PBEsol run on CuSc [Pm-3m], in the YCu lattice (remark: without LO-TO splitting) finished: highest zone-center phonon = 122 cm⁻¹
PET-OMat-S (machine-learned potential) run on AlB2-type B2Mg [P6/mmm], (11-20) plane strained biaxially by -0.8% (remark: without LO-TO splitting) finished: highest zone-center phonon = 689 cm⁻¹